r2SCAN meta-GGA predicts that the H-H pair (H$_\text{i}$–H$_\text{i}$) in Ge (at the experimental lattice parameters, charge state 0) has an average Bader charge of 4 Ge atoms 2.5 Å from the defect center of 0.03 e, an average Bader charge of 3 Ge atoms 2.8 Å from the defect center of 0.01 e, an average Bader charge of 3 Ge atoms 2.9 Å from the defect center of 0.01 e, an average Bader charge of 4 Ge atoms 4.7 Å from the defect center of 0.00 e and an average Bader charge of 4 Ge atoms 4.9 Å from the defect center of -0.01 e.